DFT results

Compound; Functional; Remark; ΔE_el for the reaction [eV]; Reaction free energy at 200 °C with each gas at 1 bar [eV]; Reaction free energy at 300 °C with each gas at 1 bar [eV]; Reaction free energy at 400 °C with each gas at 1 bar [eV]
reaction Mo((CH3)3CN)2(N(CH3)2)2(g) + 24 N2O(g) → Mo(s) + 12 CO2(g) + 15 H2(g) + 26 N2(g); r2SCAN+rVV10//rev-vdW-DF2; this method missed its lab check, putting depositions too far uphill; -49.66; -71.77; -75.53; -79.37